First-principles data

reaction Ti(N(CH3)2)2Cl2* + H* → Ti(N(CH3)2)Cl2* + HN(CH3)2* on Si/Ti-terminated Ti5Si3(0001) / harmonic transition-state theory on r2SCAN+rVV10//rev-vdW-DF2 (remark: the same calculation in rev-vdW-DF2 missed its lab check on barriers; run without spin, with rev-vdW-DF2's change with spin added; the program warned about an electronic state; the barrier may be far too high, as the path may not begin at the reactant's lowest pose) / log10 of the forward rate coefficient in s⁻¹ per surface site at 200 °C, for unit coverages of the reactants -9.2 / log10 of the forward rate coefficient in s⁻¹ per surface site at 300 °C, for unit coverages of the reactants -5.2 / log10 of the forward rate coefficient in s⁻¹ per surface site at 400 °C, for unit coverages of the reactants -2.3 / log10(k_rev/s⁻¹) at 300 °C, per site at unit coverages 1.1
zinc-blende GeSi, substitutional Cr on the Ge site, ordered structure, charge state -1, 3 unpaired electrons / DFT (PBEsol) (remark: rough, as its electronic state depends on the k-points) / nearest-neighbor Cr–Si distance 2.36 Å / bond-stretching force constant k between Cr and its nearest Si neighbor 8.5 eV/Å² / Cr–Si distance (2nd to 4th nearest Si atoms) 2.36 Å / radial force constant kr between Cr and each of the 2nd to 4th closest neighbouring Si atoms 7.6 eV/Å²
monoclinic HfO2 (space group P21/c), complex formed by substitutional S on the O site and substitutional S on the O site, charge -1, spin 1/2, on the O site with 3 Hf at a mean 2.08 Å and the O site with 3 Hf at a mean 2.08 Å, about C1 symmetry, nucleus: Hf with 7 O at 2.04 to 2.28 Å, 3.35 Å from the atom with the most spin / hybrid DFT (HSE06) (remark: hardly checked against measurements for such a metal; the orbital term is left out, and may be large; the isotropic part lacks core polarization) / A_iso(¹⁷⁷Hf) -8.12 MHz / dipolar ¹⁷⁷Hf hyperfine coupling constant T (A∥ = a_iso + 2T) 1.64 MHz
a-MgAl2O4, one N2 molecule, at one cell's bottleneck, in a ring of 5 Al, 1 Mg and 6 O atoms, centred 1.71 Å from the nearest atom of the undisturbed glass, closest contact N to O 2.21 Å / transition-state theory on r2SCAN+rVV10 (remark: not checked against measurements; a learned potential made the glass; bonds of the glass change; the gas is partly an ion, which semilocal DFT favours; a lower path may be missing; uncertain by an order of magnitude or more; a real film may be far more permeable) / log_10 of the 25 °C dilute-gas permeability through that cell, expressed in mol s⁻¹ m⁻¹ Pa⁻¹ -78.7 / log_10 of the 200 °C dilute-gas permeability through that cell, expressed in mol s⁻¹ m⁻¹ Pa⁻¹ -55.5 / log_10 of the 400 °C dilute-gas permeability through that cell, expressed in mol s⁻¹ m⁻¹ Pa⁻¹ -43.6
Ga_Zn-doped MgZnO2 (Pmc2_1, 3.12% of Zn sites, 6.6×10^20 cm^-3), ordered alloy, periodic array of neutral dopants, at the undoped r2SCAN lattice, site symmetry m / DFT (r2SCAN) (remark: not checked against measurements) / mean bond distance between the gallium atom and its first neighbours 1.879 Å / min. NN distance of Ga 1.872 Å / max. Ga NN distance 1.885 Å / Ga offset from the regular lattice position 0.00 Å / average nearest-neighbor distance of the replaced atom in the undoped crystal 1.982 Å
sublimation 1/2 Al2(C17H32N3)2(OMe)2(Me)2(s) → AlC19H38N3O(g) (C17H32N3 has SMILES CCN(CC)C(=NC1CCCCC1)[N-]C1CCCCC1), molecular solid, space group: C2/c, formula units per primitive cell: 2 / r2SCAN+rVV10//rev-vdW-DF2 (remark: the same calculation in rev-vdW-DF2 missed its lab check on differences between like compounds) / electronic sublimation energy (no vibrational corrections) 191.0 kJ/mol / enthalpy of sublimation at 298 K 187.4 kJ/mol
gas-phase formation of SiH2ClOC(CH3)(O) and HCl from SiH2Cl2 and CH3C(O)OH by protonolysis / ωB97X-D3(BJ) / activation entropy at 298 K and 1 bar relative to the separated reactants on the singlet surface -176.6 J/(mol K) / ZPE contribution to ΔH‡ relative to the separated reactants on the singlet surface 4.9 kJ/mol
bare β-Si3N4(0001), reaction AlMe3 → AlMe2* + Me* (dissociative adsorption), 1.50 nm² cell / HSE06-D3(BJ)//r2SCAN+rVV10 (remark: not checked against measurements; other bonds change too) / reaction energy relative to the separated reactants -6.32 eV
4H-SiC (space group P63mc), C on Si's site next to F on C's site, 4H polytype, charge 0, spin 1/2, on the hexagonal site of Si and the quasi-cubic site of C, about Cs symmetry, nucleus: C with 1 C at 1.57 Å and 3 Si at 1.91 to 2.00 Å, 1.57 Å from the atom with the most spin / hybrid DFT (HSE06) / carbon-13 contact hyperfine coupling -25.7 MHz / axial component b of the carbon-13 hyperfine tensor (A∥ = a + 2b) 0.56 MHz / N↑ − N↓ in the atom's Voronoi cell 0.000 electrons / l = 0 projected spin population in the atom's PAW sphere -0.004 electrons / local p-channel spin population (PAW-sphere projection) -0.017 electrons
clean Si(100)-p(2×2) asymmetric-dimer surface after addition of 13.5 F/nm², one impact of a neutral 5 eV F atom, polar angle 0°, aim 0.1 Å from highest Si, trajectory clearing an F at 0.8 Å above the top by 1.30 Å and an F at 0.6 Å above the top by 1.50 Å, T_slab = 0 K / r2SCAN molecular dynamics (remark: not checked against measurements; one trajectory, not a mean) / relaxed F depth below the highest host atom (negative above), for the F that stays -1.0 Å / post-relaxation number of broken bonds between the remaining slab atoms 0.00
Sc-doped polar orthorhombic Hf0.5Zr0.5O2 (Pca2₁) with Sc on 12.5% of cation sites and charge-compensating vacancies on 3.12% of O sites, coherent with the (001) plane of the polar phase at +2% biaxial strain, in its own most stable orientation, one SQS supercell (Hf14Zr14Sc4O62) / r2SCAN+rVV10 / mean Bader charge on Sc atoms 2.12 e / mean Bader charge on Hf atoms 2.73 e / mean Bader charge on Zr atoms 2.68 e / mean Bader charge on O atoms -1.36 e
Al-site Ti in the Σ5 (210)/[001] symmetric tilt GB of RuAl with the CsCl structure, solute coverage 0.84 atoms/nm² / DFT (PBEsol) (remark: not checked against measurements; the solute's site lies off the boundary plane) / minimum E_seg with respect to an equivalent bulk RuAl site (negative if bound) -0.01 eV
TiB2 (space group P6/mmm), Au diffusion by exchange with a vacancy, Ti-substitutional, in a pair with V_Ti, rich limits at Δμi = 0 or zero vacancy formation energy, whichever is reached first, without other compounds / DFT (r2SCAN) (remark: this method missed its lab check; may not be converged with the cell's size; an upper bound; diffusion in real samples may be far faster) / diffusion activation energy at the equilibrium vacancy concentration under Ti-rich conditions 9.89 eV / diffusion activation energy at the equilibrium vacancy concentration under B-rich conditions 6.52 eV
amorphous phase of In-Ga-Zn-O with 3:2:1 cation stoichiometry, H atom (neighbours Ga at 1.57 Å (which has 3 O), Zn at 1.82 Å (4 O); nearest O at 2.29 and 2.56 Å) at interstitial H (charge -1; as H on metal; nearest metals Ga at 1.6 Å, Zn at 1.8 Å, Ga at 2.9 Å, Ga at 3.2 Å and In at 3.4 Å) / LAK on r2SCAN geometries (remark: such values missed their lab check, which had only other elements; a learned potential made the glass; usually not the lowest form at this charge) / ²H quadrupole coupling C_Q (eQV_zz/h) 0.082 MHz / η (EFG) 0.30
bare (111)-oriented platinum surface, ordered monolayer of the carboxylic acid C9H18O2 (R-COOH → RCOO* + ½ H2, R = octyl), grafting density 4.28 molecules/nm², 2 per simulation cell / r2SCAN+rVV10 on rev-vdW-DF2 geometries (remark: not checked against measurements) / per-molecule reaction energy ΔEr (from the uncoated surface and gaseous reactant, ΔEr < 0 favorable) -0.97 eV / work function of the unfunctionalized surface 5.84 eV
HfO2/Si(001) stack, O atom (bonded to 3 Hf at 2.06 to 2.14 Å; 1.9 Å from the defect's centre; 6.9 Å into the amorphous HfO2 from the interface) at an O vacancy (charge +2; 6.6 Å into the amorphous HfO2 from the interface) in a stack / PBEsol ΔSCF on HSE06 geometries (remark: atoms' shifts narrowly missed their lab check; one small model of the interface; not converged with the cell's size) / core-level shift (CLS) of O 1s from its mean binding energy inside the pristine (defect-free) amorphous HfO2 0.48 eV / initial-state (IS) core-level shift ΔEIS of O 1s, with the mean binding energy inside the defect-free amorphous HfO2 taken as zero 0.52 eV
monoclinic Ga2O3, complex formed by substitutional Mg on the Ga site and substitutional Ge on the Ga site, charge +1, spin 1/2, on the Ga site with 4 O at a mean 1.84 Å and the Ga site with 6 O at a mean 2.00 Å, about C1 symmetry, nucleus: Ga with 4 O at 1.82 to 1.91 Å, 3.25 Å from the atom with the most spin / r2SCAN on HSE06 geometries / N↑ − N↓ in the atom's Voronoi cell -0.004 electrons
bare (110) surface of In0.5Ga0.5As, etch step *InF + HF(g) → *InF-F + H (on 1 As) (HF splitting its H-F bond; once the site has reacted with 1 HF), in-plane cell area of 1.46 nm² / r2SCAN+rVV10 (remark: its k-points omit Γ, so the gap may be too wide; the alloy is an ordered stand-in) / E_HOMO − E_vac of the slab before reaction -5.64 eV / vacuum-referenced lowest unoccupied eigenvalue of the slab prior to the step -3.98 eV
dissociative ionization of SnF(hmds) in the gas phase forming the SnF⁺ fragment ion, neutral bis(trimethylsilyl)amido and 2 electrons, hmds: bis(trimethylsilyl)amido / B2GP-PLYP-D3(BJ)//ωB97X-D3(BJ) (remark: not checked against measurements) / thermodynamic threshold (T = 0 K) 10.98 eV
AlN, substitutional Sb on the N site, total magnetic moment 1 μB for q = +5 and 0 μB for q = +4, metastable configuration at q = +4 / hybrid DFT (HSE06) (remark: one charge is never the lowest (negative U); the spin is unsure; an unsure charge correction) / trap level Et − Ev (+5/+4) 0.87 eV / trap depth Ec − Et (+5/+4) 4.72 eV
ligand-exchange pathway from Hf(CH3)3I + Al(CH3)3 to Hf(CH3)4 + Al(CH3)2I in the gas phase / collision-limit rate theory on PW6B95-D3(BJ)//ωB97X-D3(BJ) (remark: not checked against measurements; no saddle was found, and the real rate may be far lower) / log10 of an upper bound on the high-pressure-limit rate coefficient in cm³ molecule⁻¹ s⁻¹ at 100 °C -15.0 / log10 of an upper bound on the high-pressure-limit rate coefficient in cm³ molecule⁻¹ s⁻¹ at 200 °C -13.7 / log10 of an upper bound on the high-pressure-limit rate coefficient in cm³ molecule⁻¹ s⁻¹ at 300 °C -12.9 / log10 of an upper bound on the high-pressure-limit rate coefficient in cm³ molecule⁻¹ s⁻¹ at 400 °C -12.3
SiO2 on the polar faces of 4H-SiC (model 4), Si atom (bonded to 4 C at 1.87 to 1.92 Å; 2.9 Å from the defect's centre; 3.2 Å into the 4H-SiC from the interface at the Si face (0001) of 4H-SiC) at a regular C-C bond with added O (charge 0; 0.5 Å into the 4H-SiC from the interface at the Si face (0001) of 4H-SiC) in a stack / r2SCAN ΔSCF on HSE06 geometries (remark: atoms' shifts narrowly missed their lab check; one small model of the interface; a bond of the stack has broken; the named bond stays whole, and another breaks; the frozen core made Si's shifts 12% too large in test molecules) / Si 2p core-level shift relative to the same atom in the defect-free structure 0.01 eV
one Br atom on free-standing graphene with a divacancy whose 4 rim atoms each carry one H / transition-state theory on RPBE-D3(0) on r2SCAN+rVV10 geometries (remark: not checked against measurements; the atom probably desorbs more easily than it passes; rough, by a factor of ten or more; no tunnelling) / log₁₀ of the rate in s⁻¹ of crossing the membrane's permeation barrier from the landing site (T = 25 °C) -60.9 / log₁₀ of the rate in s⁻¹ of crossing the membrane's permeation barrier from the landing site (T = 400 °C) -20.6
bixbyite In2O3 (space group Ia-3), Pt on In's site, S6-symmetric In site, charge +2, 1 unpaired electron, no free-carrier scattering, 1e20 defects/cm³ / HSE06 (partly with r2SCAN force constants) + T-matrix and Boltzmann transport (remark: the same calculation in r2SCAN missed its lab check on dopants that give free carriers; the defect's scattering is probably a little low; leaves out scattering by the defect's spin or reorientation) / lattice thermal conductivity reduction at 300 K 9.6 % / Δ(1/κ) at 300 K 8.3 m K/kW